Simulation summary

Q: What does B3LYP give for NSe₂ [Im3̄, cubic]?
A: The calculated energy band gap is 1.02 eV.